{"formula": "corundum (Al2O3)", "case": "C substitutional on O complexed with a Zr substitutional on Al (CO–ZrAl), charge state +1", "xc": "r2SCAN", "remark": "such values missed their lab check", "initial-state O 1s binding-energy shift from the perfect crystal (one atom 3.1 Å from the defect's centre) [eV]": 0.48, "initial-state O 1s binding-energy shift from the perfect crystal (one atom 3.2 Å from the defect's centre) [eV]": 0.20, "initial-state O 1s binding-energy shift from the perfect crystal (one atom 3.5 Å from the defect's centre) [eV]": 0.24, "initial-state O 1s binding-energy shift from the perfect crystal (one atom 3.7 Å from the defect's centre, the lower in value of 2 sorts there) [eV]": 0.08, "initial-state O 1s binding-energy shift from the perfect crystal (one atom 3.7 Å from the defect's centre, the higher in value of 2 sorts there) [eV]": 0.54, "initial-state O 1s binding-energy shift from the perfect crystal (one atom 4.3 Å from the defect's centre) [eV]": 0.58}
{"formula": "monoclinic HfO2", "sg": "P21/c", "case": "Nb on Hf's site next to Zr on Hf's site, charge +1", "xc": "r2SCAN", "remark": "such values missed their lab check", "initial-state O 1s binding-energy shift from the perfect crystal (one atom 3.0 Å from the defect's centre, the lower in value of 2 sorts there) [eV]": 0.27, "initial-state O 1s binding-energy shift from the perfect crystal (one atom 3.0 Å from the defect's centre, the higher in value of 2 sorts there) [eV]": 0.71, "initial-state O 1s binding-energy shift from the perfect crystal (one atom 3.1 Å from the defect's centre) [eV]": 0.22, "initial-state O 1s binding-energy shift from the perfect crystal (one atom 3.2 Å from the defect's centre) [eV]": 0.53, "initial-state O 1s binding-energy shift from the perfect crystal (one atom 3.7 Å from the defect's centre) [eV]": 0.23, "initial-state O 1s binding-energy shift from the perfect crystal (one atom 3.9 Å from the defect's centre) [eV]": 0.23}